Calculated properties

| formula | symmetry | case | functional | remark | result |
|---|---|---|---|---|---|
| Nb | Im-3m, cubic | unsupported Ø 1.73 nm nanowire with [111] axial orientation, made, periodic cell of 37 atoms, current parallel to the wire, at 300 K | PBEsol + non-self-consistent spin-orbit coupling on rescaled r²SCAN geometries | not checked against measurements; functionals differ widely on its moments; its moments gain little, and may vanish with more k-points; the k-mesh may miscount a channel | ballistic conductance 24.9 G₀; ballistic conductance per cross-sectional area 0.839 ×10¹⁵ S/m²; ratio to the bulk's ballistic conductance per area 0.437; ratio to the bulk's conductivity (at the same constant relaxation time) 0.239 |
| glassy SiO2 | - | reaction Si-O + CH3OH → Si-OCH3 + H-O of one molecule with one Si-O bond, one scissile bond of 1.64 Å selected for a low-lying transition state, with 4 O around the target Si and 2 Si around the leaving O, whose other bond is at 128° to it | PBE0-D3(BJ) on r²SCAN+rVV10 geometries | barely checked against measurements; a learned potential made the glass; probably about 0.2 eV too low, to judge by coupled cluster on molecules | transition-state energy (relative to the free gas and the empty glass) 0.24 eV; activation barrier (from the molecule's lowest state beside the bond) 0.50 eV |
| glassy Ta2O5 | - | one H2O molecule, single-cell bottleneck in a ring containing 6 tantalum and 6 oxygen atoms, center-to-nearest-atom distance 2.34 Å in the pristine glass, closest approach 1.69 Å between H and O | rev-vdW-DF2 on r²SCAN+rVV10 geometries | not checked against measurements; a learned potential made the glass; for the intact gas, which may also react with the glass | barrier to permeation (highest point of the easiest path through the glass, relative to the free gas) 0.06 eV; barrier to diffusion (highest point of the easiest path through the glass, relative to the lowest site) 1.11 eV |
| bare W(110) | - | C atom (in CO; bonded to O, and to 3 W of the surface) of the adsorbed product of the step Mo(CO)6 → Mo(CO)5* + CO*, coverage 0.88 per nm² | r²SCAN ΔSCF on r²SCAN+rVV10 geometries | its lab check passed, but had no case like this; the product may have lower forms | core-level C 1s binding energy (from the Fermi level, calibrated to one measured line) 284.64 eV |